monolayer of MoS2 to which 8.6 O per nm² have been added, recoil ejection of SO from the surface, 1.40 nm² cell, 0 K, initial velocity along the outward normal given to the whole SO unit, which is anchored by 2 S-O bonds and whose S sits 3.25 Å below the top atom
functional: r2SCAN
mean S-O bond length between it and the substrate before the kick: 1.68 Å
intragroup S-O bond length before the kick: 1.44 Å
pre-recoil total Bader charge of the fragment: 1.11 e
initial Bader charge of the S recoil atom: 2.39 e
mean Bader charge ⟨q_O⟩ of its bonding partners before the recoil: -1.10 e